DFT results

Within PET-OMAD-S (machine-learned potential), Ge3Si in P-6m2 (-3% uniaxial strain along [0001]) is found to have a volume of 21.6 A^3/atom.